First-principles data

r²SCAN run on tetragonal VAuAg2S4 (No. 121), (100) facet, 8.3 Å film finished: electron affinity (EA) = 5.70 eV
PBEsol run on trigonal IrLiCs2Br6 (No. 164), (11-20) facet, 14.9 Å film finished: electron affinity (EA) = 3.68 eV
HSE06 run on orthorhombic NiTeO4 (No. 74), (110) facet, 6.4 Å film (remark: not the ground state) finished: electron affinity (EA) = 5.33 eV
PBEsol run on trigonal AlGa3As4 (No. 156), (11-20) facet, 4.0 Å film finished: electron affinity (EA) = 3.79 eV